We ran rev-vdW-DF2 on the dissociation of adsorbed C2H6 into adsorbed C2H5 and adsorbed H on the Ru/Si-terminated (110) surface of CsCl-type RuSi (remark: this method missed its lab check) and found that its barrier height from the adsorbed reactant to the transition state is 0.99 eV and its transition-state energy referenced to the vapor-phase reactant is 0.74 eV.
When a surface O atom (bonded to Si, and to Ge of the adsorbate; 0.4 Å below the adsorbate-free surface's top heavy atom) beside the adsorbed product of the step Ge-O-H* + HfCl4 → Ge-O-HfCl3* + HCl (earlier: GeCl4 binds at O-H and loses Cl as HCl, then H2O replaces the grafted group's Cl with OH, releasing HCl (three times)) on silanol-terminated SiO2 (α-cristobalite, (101) face) with 4.9 single ≡Si–OH sites per nm² (coverage 0.61 per nm²) is calculated with PBEsol ΔSCF on r2SCAN+rVV10 geometries (remark: its lab check passed, but had no case like this; the product may have lower forms), the O 1s binding energy (referenced to the vacuum level of the adsorbate-free surface, calibrated to one measured line) is 537.59 eV and the binding energy offset of the oxygen 1s photoemission peak from the substrate's own peak is -0.35 eV.
We ran DD-RSH-CAM on Ge on Zr's site in HfZrO4 [Cmmm] and found that its emission linewidth at 300 K for electron capture by the +1 charge state is 0.78 eV.
When (cyclopentadienyl)trimethoxohafnium adsorbed on amorphous WO3 with 4.1 OH/nm² (model of the native oxide on W) (1.46 nm² cell) is calculated with r2SCAN+rVV10 (remark: not checked against measurements; a structure isn't fully relaxed; one patch of a glass that a learned potential made; the adsorbed molecule has a nearly broken bond), the ΔE_ads for the molecularly adsorbed state (negative = stable) is -2.02 eV.
When 4H-SiC (P63mc) with Ge on 6.25% of the Si sites (3.0×10²¹ cm⁻³) (periodic array of neutral dopants, site beside 4 C (hexagonal), at the undoped r2SCAN lattice, site symmetry 3m, no spin-orbit coupling) is calculated with r2SCAN (remark: not checked against measurements; another form is close in energy, and other methods may prefer it), the zone-folding-corrected conduction-band group velocity relative to the undoped band's, at the Fermi level that one electron per dopant would give is 0.98, the retained spectral weight (unfolded conduction band, at the level for 1 electron/dopant) is 98 %, the proportion of conduction-band wavefunction weight on Ge sites at EF assuming one electron per dopant is 3.0 % and the fraction of the conduction band on the replaced host atom prior to doping, at the filling level for one electron per dopant is 4.6 %.
We ran r2SCAN on an O atom (bonded to 3 In and 1 Zn; 3.29 Å from the defect) at an O vacancy holding two H (charge +2; as one H on metal and a hydroxyl; the missing O was bonded to 3 In; nearest metals In at 2.1 Å, In at 2.1 Å, In at 2.3 Å, In at 3.4 Å and In at 3.6 Å) in amorphous In-Zn oxide (In:Zn = 5:1) (remark: such values missed their lab check; a learned potential made the glass; includes a lasting rearrangement of the glass) and found that its ¹⁷O quadrupole coupling C_Q (eQV_zz/h) is 3.84 MHz and its electric-field-gradient (EFG) asymmetry η is 0.30.
We ran HSE06-D3(BJ)//r2SCAN+rVV10 on (dimethylamino)trimethylsilane adsorbed on Si(100)-(2×1), with one H on each dimer atom (1.18 nm² cell) (remark: not checked against measurements) and found that its ΔE_ads for the molecularly adsorbed state (negative = stable) is -0.55 eV.
When the gas-phase ion-pair formation e⁻ + RuCpH → RuH⁺ + Cp⁻ + e⁻ is calculated with PBE0-D3(BJ)//ωB97X-D3(BJ) (remark: not checked against measurements; a ground state's spin is unsure), the thermochemical reaction threshold ΔE(0 K) is 10.13 eV.